Calculated properties

## diamond cubic Si (Fd-3m), sulfur–carbon complex (S_Si–C_i), charge +1, spin 1/2, about Cs symmetry, nucleus: S with 1 C at 1.74 Å and 2 Si at 2.26 Å, part of the defect, 1.74 Å from the atom with the most spin
r2SCAN on HSE06 geometries results
remark: the isotropic part lacks core polarization
isotropic component of the sulfur-33 hyperfine interaction: -2.85 MHz
³³S axial hyperfine coupling constant b (where A∥ = a + 2b): -0.56 MHz

## monoclinic HfO2 (P21/c), S on O's site, charge +3, spin 1/2, on the O site with 3 Hf at a mean 2.08 Å, about C1 symmetry, nucleus: S with 2 O at 1.70 to 1.98 Å and 3 Hf at 2.49 to 2.84 Å, part of the defect and with the most spin
DD-PBE0 on HSE06 geometries results
remark: this charge is never the stable one; the isotropic part lacks core polarization
isotropic component of the sulfur-33 hyperfine interaction: 221 MHz
³³S axial hyperfine coupling constant b (where A∥ = a + 2b): 51.6 MHz

## bixbyite In2O3 (Ia-3), S on O's site, charge +1, spin 1/2, about C1 symmetry, nucleus: S with 4 In at 2.36 to 2.81 Å and 1 O at 2.38 Å, part of the defect and with the most spin
HSE results
remark: this charge is never the stable one; the isotropic part lacks core polarization
isotropic component of the sulfur-33 hyperfine interaction: 68.7 MHz
³³S axial hyperfine coupling constant b (where A∥ = a + 2b): 44.0 MHz